Calculated properties

| Compound | Space group | Case | Method | Substitution energy [eV] |
|---|---|---|---|---|
| Li4CuBr5 | R3m | Cl substituting for Br (site 3 of 5), 1 in 15 | PBEsol | -0.17 |